GGA-PBEsol run on C (Fd-3m), Ga substituting for C, 1 in 54 (remark: doubtful) finished: cell spin magnetic moment = 0.407 μ_B, largest local spin magnetic moment μ_spin = 0.071 μ_B
PET-OMat-S (machine-learned potential) run on zirconium copper silicide Zr₂CuSi₄ (Cmcm), (001) surface plane, 9.2 Å thick film finished: surface energy per unit area = 1.7 J/m^2